According to r2SCAN, ThV2O6(SeO3) (space group Pbcm) has a bulk modulus of 108 GPa.

According to r2SCAN, triclinic PdSn(BO3)2 (space group P-1) has a bulk modulus of 121 GPa.

At the r2SCAN level, tetragonal Sr3Sc2O5Se (space group P4/mmm) shows a bulk modulus of 85.9 GPa.

At the r2SCAN level, monoclinic Ba2CuIn3 (space group Cm) shows a bulk modulus of 30.6 GPa.